Compound	Space group	System	Functional	Remark	Work function Φ [eV]
WC-type HfS(11-20) surface	-	11.7 Å film	r2SCAN+SOC	-	3.59
Heusler AlTiZr2(110) surface	-	9.5 Å film	DFT (LDA)	doubtful	4.22
Ni4Pt5Co4(100) surface	I4/m, #87	9.4 Å film	DFT-r2SCAN	-	4.73
PtNb2Se6	C2/m	sheet, 1 layer	r2SCAN+rVV10+SOC	-	5.25